DFT results

formula & space group & case & functional & density of states within about 0.4 eV of the Fermi level [states/eV per atom] \\
\hline
Ti$_{2}$P & No. 189 & neutral point defect $\mathrm{Ti_{P}}$ (site 1 of 2), 27-atom cell & PBEsol & 0.846 \\